Relaxed structures from a DFT study of Ti on Ge's site in Ge4SeS3 (P-1)

They can include metastable forms and reference structures, such as a clean host or a free molecule. Learned potentials proposed many of the starting structures, and made any amorphous part.

A periodic cell (Ge71S54Se18Ti, atomic moments summing to 1.5 μB), relaxed in r2SCAN+rVV10:
144
Lattice="6.8548 8.5378 -10.6638 6.9353 8.5062 10.6651 10.3842 -8.4173 -10.6642" pbc="T T T"
Se 17.814 0.811 -17.541
Ge 14.563 1.17 -17.348
Ge 13.076 4.747 -14.629
Ge 18.838 4.752 -14.589
Ge 14.394 -0.905 -14.489
Ge 16.515 1.736 -14.479
Se 13.216 2.223 -14.402
S 15.449 5.104 -14.321
S 21.215 5.144 -14.319
S 16.654 -0.555 -13.796
S 12.588 5.063 -12.255
S 11.474 -3.406 -12.223
S 13.698 -0.54 -12.19
S 10.306 2.24 -12.243
S 16.017 2.323 -12.177
S 18.344 5.101 -12.232
Ge 10.2 4.662 -11.967
Ge 15.938 4.737 -11.951
Ge 11.329 -0.974 -11.942
Ge 13.632 1.889 -11.906
Ge 12.523 7.477 -11.911
Ge 18.297 7.512 -11.9
Ge 15.078 -1.525 -9.469
Ge 10.49 -7.338 -9.377
Ge 12.831 -4.528 -9.365
Ge 9.311 -1.668 -9.418
Ge 17.281 1.147 -9.432
Ge 8.131 3.984 -9.389
Ge 13.876 4.027 -9.403
Ge 19.698 4.017 -9.427
Ge 16.224 6.819 -9.361
Ge 11.608 1.157 -9.348
Ge 10.449 6.793 -9.334
Ge 22.015 6.855 -9.329
S 10.44 -4.916 -9.052
S 12.76 -2.072 -9.124
S 9.229 0.748 -9.053
S 17.301 3.534 -9.124
S 11.506 3.578 -9.058
S 13.832 6.442 -9.05
S 19.625 6.438 -9.063
S 16.126 9.234 -9.063
S 21.9 9.278 -9.06
S 14.925 0.843 -9.012
S 8.064 6.397 -9.046
S 10.328 9.21 -9.05
S 7.571 -4.956 -6.988
S 6.367 0.699 -6.992
S 12.12 0.734 -6.979
S 5.204 6.347 -6.962
S 10.971 6.384 -6.975
S 16.768 6.36 -7.01
Se 9.819 -2.079 -6.937
Se 8.604 3.587 -6.903
Se 14.372 3.642 -6.913
Se 20.145 3.634 -6.927
Se 13.202 9.276 -6.923
Se 18.982 9.276 -6.913
Ge 9.948 -4.609 -6.681
Ge 6.5 -1.705 -6.707
Ge 12.321 -1.669 -6.726
Ge 8.739 1.057 -6.678
Ge 5.34 3.942 -6.675
Ge 11.11 3.982 -6.685
Ge 16.896 3.959 -6.726
Ge 7.582 6.695 -6.673
Ge 13.343 6.749 -6.675
Ge 19.136 6.745 -6.694
Ge 9.942 9.625 -6.676
Ge 15.71 9.676 -6.703
Ge 14.472 1.127 -6.625
Ge 8.456 -1.033 -3.952
Ge 15.433 7.576 -3.957
Ge 14.244 13.232 -3.959
Ge 14.214 -0.99 -3.938
Ge 5.046 1.855 -3.944
Ge 10.811 1.894 -3.947
Ge 16.588 1.942 -3.946
Ge 13.05 4.665 -3.937
Ge 18.848 4.707 -3.916
Ge 11.876 10.316 -3.925
Ge 17.647 10.336 -3.949
Se 16.73 -0.593 -3.757
Ge 7.25 4.652 -3.83
Ge 9.612 7.572 -3.83
Se 5.189 -0.676 -3.74
Se 10.967 -0.636 -3.726
S 13.187 2.257 -3.651
S 18.96 2.291 -3.652
Se 4.039 4.977 -3.66
Se 9.768 5.037 -3.687
Se 15.565 5.047 -3.724
Se 14.389 10.709 -3.734
S 16.618 13.582 -3.662
S 7.411 2.221 -3.649
S 12.012 7.916 -3.642
S 17.8 7.935 -3.648
Se 8.623 10.65 -3.649
S 2.264 -0.66 -1.587
S 8.043 -0.635 -1.587
S 13.822 -0.585 -1.575
S 4.538 2.124 -1.574
S 10.324 2.202 -1.579
S 16.102 2.234 -1.58
S 12.65 5.068 -1.572
S 14.936 7.895 -1.593
S 11.517 10.749 -1.558
S 13.757 13.55 -1.592
S 6.886 4.898 -1.457
S 9.275 7.873 -1.45
Ge 2.158 1.757 -1.301
Ge 7.929 1.792 -1.296
Ge 13.715 1.836 -1.293
Ge 12.547 7.498 -1.292
Ge 11.372 13.156 -1.299
Ge 13.681 15.962 -1.266
Ge 4.536 4.536 -1.177
Ge 10.278 4.618 -1.231
Ge 16.04 4.655 -1.236
Ge 9.156 10.248 -1.167
Ge 14.867 10.309 -1.247
Ti 6.98 7.269 -0.738
Ge 8.186 3.864 1.24
Ge 10.54 6.829 1.18
Ge 5.847 1.09 1.255
Ge 11.655 1.13 1.267
Ge 13.99 3.964 1.323
Ge 12.829 9.646 1.309
S 8.115 6.349 1.449
S 5.804 3.509 1.592
S 11.602 3.549 1.605
S 13.88 6.392 1.598
S 10.442 9.232 1.59
S 12.692 12.063 1.615
S 7.533 9.157 3.537
S 8.716 3.542 3.622
Se 5.192 6.386 3.629
S 2.959 3.497 3.67
Se 10.923 6.407 3.697
Ge 7.674 6.782 3.85
Ge 9.905 9.527 3.938
Ge 5.329 3.853 3.953
Ge 11.086 3.886 3.959
Ge 9.618 7.447 6.714

A periodic cell (Ge71S54Se18Ti, charge -2, atomic moments summing to 1.4 μB), relaxed in r2SCAN+rVV10:
144
Lattice="6.8548 8.5378 -10.6638 6.9353 8.5062 10.6651 10.3842 -8.4173 -10.6642" pbc="T T T"
Ge 14.581 1.157 -17.338
Ge 13.085 4.74 -14.641
Ge 18.843 4.729 -14.613
Ge 14.451 -0.912 -14.472
Ge 16.54 1.668 -14.456
Se 13.224 2.222 -14.407
S 15.453 5.1 -14.323
S 21.221 5.141 -14.347
S 10.316 2.235 -12.26
S 12.592 5.05 -12.269
S 18.361 5.103 -12.252
S 11.476 -3.414 -12.239
S 13.684 -0.549 -12.211
S 16.026 2.333 -12.195
Ge 10.209 4.652 -11.979
Ge 11.337 -0.974 -11.942
Ge 13.65 1.873 -11.904
Ge 15.951 4.726 -11.945
Ge 12.536 7.466 -11.918
Ge 18.306 7.51 -11.908
Ge 15.451 -1.367 -9.651
Ge 17.233 0.756 -9.606
Ge 10.495 -7.338 -9.367
Ge 12.765 -4.42 -9.38
Ge 9.391 -1.729 -9.361
Ge 8.149 3.962 -9.389
Ge 13.936 3.992 -9.393
Ge 19.567 4.073 -9.438
Ge 11.662 1.117 -9.338
Ge 10.473 6.781 -9.338
Ge 16.302 6.754 -9.303
Ge 22.012 6.844 -9.322
S 12.576 -2.092 -9.107
S 9.277 0.7 -9.057
S 14.897 0.887 -9.115
S 11.547 3.553 -9.076
S 17.26 3.759 -9.121
S 13.885 6.408 -9.05
S 10.362 9.194 -9.056
S 16.161 9.216 -9.052
S 21.914 9.263 -9.054
S 10.383 -4.944 -9.034
S 8.085 6.38 -9.044
S 19.636 6.502 -9.034
S 7.557 -4.975 -6.969
S 6.414 0.67 -6.995
S 12.16 0.703 -6.989
S 5.23 6.33 -6.964
S 11.003 6.361 -6.989
Se 9.775 -2.086 -6.861
Se 8.629 3.568 -6.909
Se 14.4 3.618 -6.912
S 16.765 6.44 -6.929
Se 7.454 9.209 -6.876
Se 13.231 9.249 -6.918
Se 19.002 9.298 -6.896
Ge 12.323 -1.739 -6.799
Ge 16.945 4 -6.806
Ge 9.929 -4.617 -6.661
Ge 6.569 -1.736 -6.702
Ge 8.785 1.034 -6.696
Ge 14.529 1.084 -6.718
Ge 5.329 3.915 -6.697
Ge 11.147 3.951 -6.717
Ge 7.609 6.675 -6.674
Ge 13.381 6.721 -6.689
Ge 19.142 6.77 -6.66
Ge 9.97 9.641 -6.692
Ge 15.752 9.618 -6.697
Ge 8.457 -1.037 -3.956
Ge 14.213 -0.994 -3.968
Ge 10.818 1.88 -3.951
Ge 16.593 1.94 -3.968
Ge 15.424 7.573 -3.963
Ge 17.66 10.329 -3.962
Ge 14.247 13.227 -3.974
Ge 5.041 1.848 -3.939
Ge 13.058 4.663 -3.945
Ge 18.875 4.699 -3.934
Ge 11.879 10.322 -3.92
Se 16.735 -0.603 -3.782
Ge 7.237 4.644 -3.817
Ge 9.612 7.582 -3.82
Se 5.193 -0.689 -3.745
Se 10.974 -0.647 -3.73
S 7.41 2.207 -3.66
S 13.192 2.255 -3.657
S 18.964 2.28 -3.67
Se 9.764 5.033 -3.697
Se 15.57 5.039 -3.726
S 12.019 7.92 -3.654
S 17.792 7.93 -3.655
Se 14.402 10.703 -3.744
S 16.621 13.574 -3.675
Se 4.06 4.972 -3.637
Se 8.635 10.632 -3.634
S 6.325 7.804 -3.062
S 2.265 -0.671 -1.595
S 8.052 -0.647 -1.595
S 13.832 -0.589 -1.593
S 4.535 2.089 -1.575
S 10.324 2.197 -1.589
S 16.103 2.227 -1.593
S 12.654 5.068 -1.583
S 14.948 7.893 -1.597
S 11.545 10.756 -1.559
S 13.764 13.554 -1.604
S 6.914 4.807 -1.436
S 9.369 7.86 -1.433
Ge 2.161 1.752 -1.305
Ge 7.926 1.787 -1.299
Ge 13.72 1.828 -1.301
Ge 12.549 7.503 -1.298
Ge 14.874 10.302 -1.257
Ge 11.376 13.151 -1.314
Ge 13.682 15.962 -1.288
Ge 10.28 4.616 -1.247
Ge 16.046 4.65 -1.242
Ge 4.546 4.528 -1.12
Ge 9.158 10.239 -1.112
Ti 7.123 7.152 -0.656
Ge 10.66 6.737 1.215
Ge 5.892 1.066 1.259
Ge 11.667 1.125 1.277
Ge 8.296 3.766 1.275
Ge 14.006 3.945 1.333
Ge 12.862 9.609 1.307
S 8.281 6.211 1.442
S 5.87 3.473 1.568
S 11.608 3.55 1.616
S 13.914 6.357 1.611
S 10.491 9.175 1.559
S 12.715 12.032 1.605
S 7.542 9.041 3.393
Se 5.269 6.4 3.476
S 2.976 3.504 3.641
S 8.749 3.488 3.656
Se 10.985 6.391 3.727
Se 9.755 12.022 3.709
Ge 7.738 6.707 3.845
Ge 5.342 3.887 3.897
Ge 9.877 9.489 3.872
Ge 11.116 3.866 3.977
Ge 9.62 7.44 6.702

A periodic cell (Ge71S54Se18Ti, charge -1, atomic moments summing to 2 μB), relaxed in r2SCAN+rVV10:
144
Lattice="6.8548 8.5378 -10.6638 6.9353 8.5062 10.6651 10.3842 -8.4173 -10.6642" pbc="T T T"
Se 17.804 0.812 -17.54
Ge 14.556 1.165 -17.343
Ge 18.822 4.743 -14.587
Ge 13.059 4.755 -14.633
Ge 14.405 -0.884 -14.477
Ge 16.493 1.7 -14.467
Se 13.196 2.231 -14.405
S 15.43 5.118 -14.33
S 21.203 5.143 -14.325
S 16.65 -0.567 -13.736
S 10.296 2.242 -12.254
S 12.57 5.061 -12.259
S 11.456 -3.397 -12.232
S 13.649 -0.535 -12.201
S 15.996 2.351 -12.19
S 18.329 5.104 -12.233
Ge 11.292 -0.959 -11.961
Ge 10.183 4.662 -11.974
Ge 15.914 4.748 -11.96
Ge 13.616 1.888 -11.911
Ge 12.51 7.478 -11.917
Ge 18.28 7.512 -11.902
Ge 15.153 -1.461 -9.536
Ge 17.234 1.054 -9.49
Ge 10.484 -7.334 -9.378
Ge 12.834 -4.494 -9.373
Ge 9.317 -1.679 -9.409
Ge 8.12 3.979 -9.389
Ge 13.88 4.014 -9.399
Ge 19.663 4.002 -9.432
Ge 16.224 6.804 -9.351
Ge 11.614 1.153 -9.341
Ge 10.441 6.796 -9.335
Ge 22.001 6.844 -9.329
S 10.433 -4.914 -9.055
S 12.764 -2.064 -9.132
S 9.229 0.739 -9.054
S 17.291 3.519 -9.129
S 11.504 3.577 -9.058
S 13.828 6.43 -9.051
S 19.612 6.434 -9.064
S 16.128 9.22 -9.055
S 21.892 9.269 -9.057
S 14.887 0.869 -9.018
S 8.056 6.393 -9.044
S 10.325 9.213 -9.049
S 7.568 -4.961 -6.982
S 6.369 0.691 -6.988
S 12.11 0.725 -6.974
S 5.198 6.344 -6.961
S 10.963 6.382 -6.978
S 16.762 6.35 -7.003
Se 9.83 -2.077 -6.93
Se 8.592 3.583 -6.902
Se 14.365 3.646 -6.904
Se 20.132 3.617 -6.93
Se 13.191 9.279 -6.919
Se 18.975 9.269 -6.911
Ge 12.342 -1.685 -6.752
Ge 9.949 -4.609 -6.685
Ge 6.522 -1.712 -6.694
Ge 8.74 1.051 -6.682
Ge 5.325 3.937 -6.672
Ge 16.9 3.941 -6.75
Ge 11.099 3.98 -6.687
Ge 7.577 6.692 -6.668
Ge 13.336 6.75 -6.681
Ge 19.131 6.733 -6.694
Ge 9.935 9.633 -6.674
Ge 15.704 9.65 -6.694
Ge 14.463 1.127 -6.632
Ge 8.437 -1.019 -3.953
Ge 15.391 7.58 -3.957
Ge 17.627 10.341 -3.963
Ge 14.227 13.232 -3.963
Ge 14.2 -0.992 -3.947
Ge 5.025 1.865 -3.938
Ge 10.788 1.895 -3.937
Ge 16.571 1.94 -3.947
Ge 13.027 4.671 -3.934
Ge 18.839 4.707 -3.921
Ge 11.855 10.32 -3.928
Se 16.717 -0.598 -3.756
Ge 7.214 4.672 -3.809
Ge 9.576 7.587 -3.812
Se 5.179 -0.672 -3.742
Se 10.951 -0.635 -3.726
S 18.944 2.289 -3.653
Se 4.026 4.988 -3.653
Se 9.738 5.044 -3.688
Se 15.54 5.048 -3.722
S 17.762 7.94 -3.667
Se 14.375 10.703 -3.74
S 16.602 13.583 -3.669
S 7.387 2.234 -3.647
S 13.164 2.263 -3.646
S 11.986 7.924 -3.647
Se 8.604 10.639 -3.646
S 2.253 -0.66 -1.589
S 8.027 -0.626 -1.589
S 13.807 -0.587 -1.579
S 4.519 2.119 -1.57
S 10.296 2.21 -1.573
S 16.081 2.237 -1.579
S 12.627 5.077 -1.571
S 14.91 7.898 -1.591
S 11.511 10.747 -1.56
S 13.743 13.553 -1.592
S 6.882 4.886 -1.434
S 9.279 7.868 -1.431
Ge 2.143 1.758 -1.298
Ge 7.9 1.806 -1.291
Ge 13.697 1.831 -1.291
Ge 12.509 7.507 -1.291
Ge 14.852 10.31 -1.252
Ge 11.357 13.149 -1.303
Ge 13.67 15.962 -1.262
Ge 4.535 4.547 -1.17
Ge 10.25 4.63 -1.237
Ge 16.024 4.66 -1.238
Ge 9.137 10.234 -1.16
Ti 6.988 7.253 -0.591
Ge 10.562 6.791 1.193
Ge 5.852 1.093 1.253
Ge 11.651 1.125 1.268
Ge 8.219 3.84 1.252
Ge 13.994 3.955 1.326
Ge 12.822 9.631 1.313
S 8.155 6.306 1.459
S 5.817 3.504 1.589
S 11.601 3.547 1.608
S 13.883 6.379 1.61
S 10.444 9.208 1.584
S 12.683 12.052 1.618
S 7.525 9.116 3.496
S 8.72 3.513 3.638
Se 5.219 6.401 3.584
S 2.956 3.504 3.664
Se 10.952 6.397 3.709
Ge 5.326 3.875 3.937
Ge 7.694 6.756 3.859
Ge 9.882 9.505 3.923
Ge 11.09 3.873 3.964
Ge 9.606 7.448 6.705

A periodic cell (Ge71S54Se18Ti, charge +1, atomic moments summing to 0.8 μB), relaxed in r2SCAN+rVV10:
144
Lattice="6.8548 8.5378 -10.6638 6.9353 8.5062 10.6651 10.3842 -8.4173 -10.6642" pbc="T T T"
Se 17.809 0.806 -17.547
Ge 14.556 1.176 -17.364
Ge 13.078 4.745 -14.629
Ge 18.834 4.77 -14.598
Ge 14.393 -0.908 -14.453
Ge 16.519 1.729 -14.45
Se 13.219 2.223 -14.396
S 15.455 5.09 -14.322
S 21.212 5.151 -14.328
S 16.69 -0.588 -13.75
S 12.588 5.064 -12.257
S 11.469 -3.405 -12.225
S 13.693 -0.548 -12.168
S 10.302 2.24 -12.244
S 16.023 2.323 -12.161
S 18.349 5.103 -12.238
Ge 10.199 4.664 -11.97
Ge 15.947 4.745 -11.952
Ge 11.314 -0.977 -11.938
Ge 13.629 1.888 -11.899
Ge 12.523 7.475 -11.914
Ge 18.297 7.516 -11.901
Ge 15.087 -1.518 -9.455
Ge 10.483 -7.333 -9.382
Ge 12.834 -4.539 -9.361
Ge 9.299 -1.66 -9.425
Ge 17.276 1.147 -9.409
Ge 8.135 3.986 -9.387
Ge 13.871 4.033 -9.412
Ge 19.709 4.017 -9.42
Ge 16.208 6.831 -9.371
Ge 11.602 1.167 -9.35
Ge 10.451 6.789 -9.334
Ge 22.01 6.862 -9.338
S 10.443 -4.91 -9.053
S 12.783 -2.072 -9.131
S 9.226 0.753 -9.053
S 17.306 3.518 -9.127
S 11.503 3.586 -9.061
S 8.064 6.399 -9.056
S 13.822 6.444 -9.054
S 19.62 6.436 -9.069
S 10.326 9.209 -9.054
S 16.117 9.248 -9.073
S 21.893 9.284 -9.07
S 14.93 0.838 -9.008
S 7.563 -4.948 -6.996
S 6.365 0.71 -6.993
S 12.119 0.733 -6.982
S 5.207 6.357 -6.972
S 10.971 6.386 -6.972
S 16.77 6.367 -7.023
Se 9.818 -2.082 -6.948
Se 8.605 3.586 -6.897
Se 14.372 3.648 -6.919
Se 20.153 3.639 -6.922
Se 13.195 9.283 -6.922
Se 18.975 9.283 -6.921
Ge 9.94 -4.61 -6.686
Ge 6.496 -1.694 -6.716
Ge 12.32 -1.668 -6.726
Ge 8.739 1.058 -6.677
Ge 5.344 3.955 -6.685
Ge 11.112 3.983 -6.688
Ge 16.892 3.97 -6.724
Ge 7.584 6.694 -6.692
Ge 13.343 6.755 -6.676
Ge 19.135 6.751 -6.701
Ge 9.936 9.616 -6.685
Ge 15.702 9.682 -6.709
Ge 14.464 1.135 -6.614
Ge 8.464 -1.044 -3.963
Ge 10.819 1.885 -3.955
Ge 15.441 7.572 -3.967
Ge 14.243 13.235 -3.96
Ge 14.211 -0.982 -3.939
Ge 5.041 1.865 -3.949
Ge 16.579 1.94 -3.949
Ge 13.055 4.66 -3.945
Ge 18.823 4.704 -3.919
Ge 11.866 10.319 -3.928
Ge 17.651 10.336 -3.946
Se 16.727 -0.594 -3.764
Ge 7.268 4.649 -3.84
Ge 9.614 7.549 -3.839
Se 5.187 -0.664 -3.741
Se 10.971 -0.644 -3.732
S 13.191 2.254 -3.658
S 18.951 2.29 -3.658
Se 4.02 4.985 -3.666
Se 9.772 5.028 -3.675
Se 15.567 5.045 -3.732
Se 8.613 10.655 -3.66
Se 14.379 10.708 -3.736
S 16.618 13.582 -3.665
S 7.411 2.231 -3.641
S 11.997 7.913 -3.637
S 17.81 7.932 -3.647
S 2.263 -0.656 -1.592
S 8.046 -0.639 -1.594
S 13.821 -0.586 -1.577
S 4.529 2.137 -1.575
S 10.337 2.192 -1.581
S 16.099 2.238 -1.582
S 12.661 5.06 -1.574
S 14.938 7.897 -1.601
S 11.494 10.749 -1.559
S 13.752 13.554 -1.598
S 6.844 4.942 -1.445
S 9.226 7.902 -1.442
Ge 2.141 1.757 -1.305
Ge 7.947 1.774 -1.296
Ge 13.715 1.835 -1.296
Ge 12.564 7.489 -1.294
Ge 11.367 13.168 -1.308
Ge 13.678 15.967 -1.271
Ge 4.465 4.527 -1.187
Ge 10.3 4.599 -1.21
Ge 16.033 4.656 -1.237
Ge 9.137 10.317 -1.179
Ge 14.865 10.313 -1.249
Ti 7.017 7.239 -0.783
Ge 8.175 3.871 1.248
Ge 10.531 6.854 1.179
Ge 5.845 1.085 1.254
Ge 11.651 1.137 1.26
Ge 13.988 3.966 1.314
Ge 12.83 9.655 1.311
S 8.092 6.37 1.427
S 5.798 3.51 1.594
S 11.598 3.557 1.593
S 13.867 6.398 1.588
S 10.436 9.245 1.591
S 12.693 12.068 1.612
S 7.534 9.165 3.544
S 8.704 3.551 3.615
Se 5.19 6.389 3.631
S 2.959 3.488 3.673
Se 10.918 6.417 3.684
Ge 11.078 3.895 3.944
Ge 7.665 6.794 3.858
Ge 9.915 9.534 3.944
Ge 5.328 3.846 3.955
Ge 9.616 7.447 6.713

A periodic cell (Ge31S24Se8Ti, charge +2), relaxed in r2SCAN+rVV10:
64
Lattice="2.3529 -11.3034 -0.0003 -11.5463 -0.0593 -0.0006 -3.515 2.8268 -10.6645" pbc="T T T"
Ge -12.583 -7.407 -9.511
Ge -6.844 -7.256 -9.485
Ge -13.764 -1.858 -9.45
Ge -10.304 -4.612 -9.376
Ge -4.702 -4.647 -9.423
Ge -8.061 -1.781 -9.445
Ge -11.415 0.978 -9.393
Ge -5.729 0.971 -9.446
S -3.46 -7.838 -9.274
S -9.141 -7.848 -9.19
S -4.625 -2.282 -9.166
S -12.692 -5.021 -9.078
S -10.425 -2.201 -9.085
S -13.825 0.577 -9.135
S -8.109 0.642 -9.103
S -7.032 -4.921 -9.038
S -4.037 -5.026 -7.159
Se -6.355 -7.779 -7.068
S -5.149 0.632 -7.1
Se -0.564 -7.813 -7.018
S -9.819 -5.037 -7.008
S -10.942 0.629 -7.021
Se -7.547 -2.106 -6.938
Se -1.775 -2.14 -6.943
Ge -9.598 -7.438 -6.784
Ge -3.871 -7.395 -6.84
Ge -5.031 -1.775 -6.757
Ge -2.766 0.974 -6.788
Ge -1.659 -4.663 -6.728
Ge -10.806 -1.783 -6.713
Ge -8.56 0.991 -6.74
Ge -7.471 -4.619 -6.614
Ge -7.72 -6.756 -3.979
Ge -11.101 -3.898 -3.984
Ge -5.328 -3.839 -3.993
Ge -8.864 -1.096 -3.983
Ge -9.95 -9.568 -3.91
Ge -3.061 -1.091 -3.911
Ge -3.982 -9.51 -3.849
Ge -1.861 -6.888 -3.831
Se -5.201 -6.364 -3.802
S -7.588 -9.154 -3.664
Se -10.935 -6.439 -3.72
S -8.733 -3.504 -3.696
S -2.943 -3.497 -3.68
Se -12.115 -0.768 -3.701
Se -6.335 -0.723 -3.725
S -1.695 -9.21 -3.087
S -4.68 -9.122 -1.575
S -8.079 -6.309 -1.6
S -5.823 -3.514 -1.614
S -0.015 -3.516 -1.599
S -9.227 -0.685 -1.597
S 1.159 -9.117 -1.461
S -2.349 -6.279 -1.549
S -3.485 -0.707 -1.463
Ge -7.029 -9.564 -1.296
Ge -4.745 -6.688 -1.302
Ge -8.207 -3.892 -1.332
Ge -2.42 -3.872 -1.315
Ge -10.424 -6.661 -1.22
Ge -11.561 -1.176 -1.197
Ge -5.951 -1.145 -1.241
Ti -0.952 -9.797 -0.842

A periodic cell (Ge31S24Se8Ti, charge +1, atomic moments summing to 0.8 μB), relaxed in r2SCAN+rVV10 with forces of up to 0.16 eV/Å left:
64
Lattice="2.3529 -11.3034 -0.0003 -11.5463 -0.0593 -0.0006 -3.515 2.8268 -10.6645" pbc="T T T"
Ge -1.104 -7.335 -9.511
Ge -13.765 -1.857 -9.453
Ge -6.788 -7.417 -9.381
Ge -10.303 -4.619 -9.363
Ge -8.036 -1.795 -9.44
Ge -11.415 0.987 -9.396
Ge -5.708 1.036 -9.413
Ge -4.543 -4.669 -9.328
S -13.833 0.587 -9.155
S -9.146 -7.87 -9.128
S -3.431 -7.854 -9.114
S -12.718 -5.014 -9.076
S -4.612 -2.258 -9.145
S -10.412 -2.208 -9.104
S -8.084 0.642 -9.103
S -6.93 -5.009 -9.007
Se -0.53 -7.795 -7.065
S -5.134 0.599 -7.1
S -9.802 -5.029 -7.011
S -3.992 -5.042 -7.011
S -10.929 0.612 -7.016
Se -6.315 -7.819 -6.926
Se -7.532 -2.137 -6.946
Se -1.761 -2.113 -6.925
Ge -5.009 -1.798 -6.762
Ge -2.745 0.975 -6.813
Ge -9.596 -7.431 -6.746
Ge -3.799 -7.449 -6.742
Ge -1.622 -4.632 -6.712
Ge -10.787 -1.789 -6.728
Ge -8.555 0.954 -6.739
Ge -7.438 -4.651 -6.642
Ge -4.168 -9.567 -4.079
Ge -1.873 -6.694 -4.091
S -1.74 -9.16 -4.01
Ge -11.087 -3.844 -4.009
Ge -8.915 -1.125 -3.999
Ge -7.674 -6.83 -3.896
Ge -5.267 -3.889 -3.928
Ge -3.116 -1.1 -3.883
Ge -9.941 -9.511 -3.849
Se -10.936 -6.368 -3.825
Se -6.409 -0.762 -3.807
Se -5.157 -6.419 -3.708
S -8.714 -3.518 -3.69
Se -12.186 -0.725 -3.662
S -7.55 -9.209 -3.477
S -2.897 -3.512 -3.544
S -4.289 -9.227 -1.661
Ti -1.651 -9.249 -1.691
S -2.194 -6.597 -1.653
S 0.85 -9.024 -1.567
S -8.112 -6.348 -1.573
S -5.804 -3.508 -1.599
S 0.034 -3.503 -1.594
S -9.243 -0.763 -1.579
S -3.664 -0.415 -1.592
Ge -4.581 -6.836 -1.26
Ge -10.519 -6.7 -1.298
Ge -8.188 -3.923 -1.32
Ge -5.941 -1.077 -1.294
Ge -6.893 -9.724 -1.153
Ge -2.277 -3.985 -1.214
Ge -11.629 -1.144 -1.181

A periodic cell (Ge31S24Se8Ti, charge +1, atomic moments summing to 0.8 μB), relaxed in r2SCAN+rVV10:
64
Lattice="2.3529 -11.3034 -0.0003 -11.5463 -0.0593 -0.0006 -3.515 2.8268 -10.6645" pbc="T T T"
Ge -1.079 -7.37 -9.473
Ge -6.85 -7.309 -9.432
Ge -4.654 -4.66 -9.381
Ge -10.302 -4.597 -9.367
Ge -13.756 -1.856 -9.449
Ge -8.057 -1.754 -9.445
Ge -11.441 1.014 -9.397
Ge -5.738 1.041 -9.43
S -3.454 -7.828 -9.154
S -4.617 -2.277 -9.162
S -9.178 -7.831 -9.148
S -12.7 -5.027 -9.091
S -10.426 -2.182 -9.092
S -13.848 0.592 -9.132
S -8.116 0.673 -9.097
S -7.004 -4.938 -8.993
S -4.01 -5.037 -7.103
S -5.152 0.616 -7.092
Se -6.346 -7.775 -7.001
Se -0.554 -7.793 -6.987
S -9.83 -5.008 -7.002
S -10.962 0.638 -7.019
Se -7.548 -2.09 -6.939
Se -1.777 -2.114 -6.926
Ge -3.836 -7.428 -6.778
Ge -5.027 -1.782 -6.754
Ge -2.771 0.978 -6.78
Ge -9.601 -7.413 -6.748
Ge -1.634 -4.638 -6.741
Ge -10.809 -1.765 -6.717
Ge -8.586 0.998 -6.732
Ge -7.476 -4.6 -6.603
Ge -4.107 -9.528 -4.025
Ge -1.852 -6.785 -4.012
Ge -11.101 -3.854 -3.986
Ge -8.896 -1.091 -3.971
Ge -9.953 -9.517 -3.891
Ge -7.68 -6.766 -3.927
Ge -5.265 -3.838 -3.929
Se -10.915 -6.379 -3.78
Se -5.154 -6.372 -3.756
Ge -3.107 -1.087 -3.842
Se -6.388 -0.727 -3.755
S -8.723 -3.492 -3.686
Se -12.166 -0.728 -3.672
S -7.564 -9.161 -3.583
S -1.733 -9.18 -3.623
S -2.905 -3.499 -3.538
S -4.529 -9.181 -1.639
S 0.996 -9.018 -1.552
S -2.219 -6.519 -1.596
S -8.067 -6.303 -1.581
S -5.813 -3.489 -1.588
S 0.03 -3.495 -1.582
S -9.248 -0.7 -1.58
S -3.598 -0.51 -1.503
Ge -4.63 -6.777 -1.29
Ge -10.453 -6.68 -1.268
Ge -8.195 -3.885 -1.318
Ge -6.96 -9.606 -1.241
Ti -1.381 -9.374 -1.233
Ge -2.303 -3.985 -1.191
Ge -11.614 -1.135 -1.189
Ge -5.929 -1.074 -1.243

A periodic cell (Ge31S24Se8Ti, charge +1, atomic moments summing to 0.8 μB), relaxed in r2SCAN+rVV10 with forces of up to 0.11 eV/Å left:
64
Lattice="2.3529 -11.3034 -0.0003 -11.5463 -0.0593 -0.0006 -3.515 2.8268 -10.6645" pbc="T T T"
Ge -1.096 -7.353 -9.487
Ge -6.818 -7.333 -9.406
Ge -4.636 -4.657 -9.36
Ge -10.319 -4.604 -9.363
Ge -8.05 -1.776 -9.436
Ge -2.221 -1.798 -9.446
Ge -11.423 0.993 -9.388
Ge -5.712 1.033 -9.399
S -9.148 -7.852 -9.143
S -3.441 -7.848 -9.114
S -12.722 -5.018 -9.079
S -4.626 -2.268 -9.14
S -10.424 -2.19 -9.089
S -13.841 0.59 -9.136
S -8.096 0.653 -9.092
S -6.996 -4.96 -8.985
S -4.014 -5.039 -7.067
S -5.135 0.606 -7.066
Se -6.326 -7.798 -6.974
Se -0.537 -7.795 -7.015
S -9.837 -5.018 -7.001
S -10.944 0.629 -7.01
Se -7.548 -2.11 -6.933
Se -1.778 -2.112 -6.923
Ge -2.747 0.979 -6.785
Ge -9.599 -7.419 -6.743
Ge -3.817 -7.433 -6.748
Ge -1.641 -4.632 -6.724
Ge -10.807 -1.775 -6.715
Ge -5.02 -1.796 -6.74
Ge -8.566 0.974 -6.728
Ge -7.481 -4.622 -6.601
Ge -4.117 -9.551 -4.053
Ge -1.88 -6.752 -4.031
Ge -11.114 -3.862 -3.988
Ge -8.908 -1.11 -3.975
Ge -9.949 -9.529 -3.854
Ge -7.693 -6.817 -3.905
Ge -5.302 -3.872 -3.927
Ge -3.12 -1.086 -3.858
Se -10.945 -6.388 -3.793
Se -6.395 -0.754 -3.772
S -1.732 -9.172 -3.743
Se -5.173 -6.404 -3.73
S -8.737 -3.512 -3.689
Se -12.176 -0.74 -3.663
S -2.93 -3.501 -3.557
S -7.558 -9.199 -3.511
S -4.406 -9.215 -1.64
S -2.235 -6.5 -1.612
S -8.112 -6.336 -1.571
S -5.835 -3.517 -1.59
S 0.008 -3.502 -1.586
S -9.245 -0.747 -1.572
S 0.903 -9.031 -1.544
S -3.638 -0.498 -1.53
Ti -1.532 -9.362 -1.368
Ge -4.624 -6.809 -1.269
Ge -10.508 -6.693 -1.273
Ge -8.221 -3.915 -1.321
Ge -5.953 -1.098 -1.259
Ge -6.898 -9.674 -1.177
Ge -2.33 -3.972 -1.22
Ge -11.627 -1.145 -1.178
